LiNd₄Ge₄ (lithium neodymium germanide) (Pnma) by r2SCAN -> DOS at the Fermi level 0.41 per eV per atom
Y₂Ru₃Ge₅ (yttrium ruthenium germanide) (Ibam) by r2SCAN -> DOS at the Fermi level 0.15 per eV per atom
La₂AgAu₄Ga₃ intermetallic (P4̄m2) by r2SCAN -> DOS at the Fermi level 0.50 per eV per atom
Cu3GeSe4 (I-42m) by r2SCAN -> DOS at the Fermi level 0.52 per eV per atom
SrAg₄In₆ intermetallic (P6̄m2) by r2SCAN -> DOS at the Fermi level 0.38 per eV per atom
Ca₂IrGa₃ intermetallic (P6₃/mmc) by r2SCAN -> DOS at the Fermi level 0.39 per eV per atom
Mg₅PdIn₂Ga₂ intermetallic (P4/mbm) by r2SCAN -> DOS at the Fermi level 0.33 per eV per atom
Ba₄SrZn₅ intermetallic (P4/mmm) by r2SCAN -> DOS at the Fermi level 0.70 per eV per atom
La5Sb2Te2 (Cmce) by r2SCAN+rVV10 -> DOS at the Fermi level 0.69 per eV per atom
Sr₃Y₃ScS₈ (strontium yttrium scandium sulfide) (R3̄m) by r2SCAN -> DOS at the Fermi level 0.27 per eV per atom
Zr₆In₂C (zirconium indium carbide) (P4/mmm) by r2SCAN -> DOS at the Fermi level 0.75 per eV per atom
Au₇Al intermetallic (Fm3̄m) by r2SCAN -> DOS at the Fermi level 0.28 per eV per atom
FrHgAs (francium mercury arsenide) (P6₃/mmc) by r2SCAN+rVV10 -> DOS at the Fermi level 0.035 per eV per atom
TiPd₅Pt₆ intermetallic (Immm) by r2SCAN -> DOS at the Fermi level 1.18 per eV per atom
LaZn2Al4 (Cmmm) by r2SCAN -> DOS at the Fermi level 0.35 per eV per atom
Ba₃InGa₃ intermetallic (C2/m) by r2SCAN -> DOS at the Fermi level 0.58 per eV per atom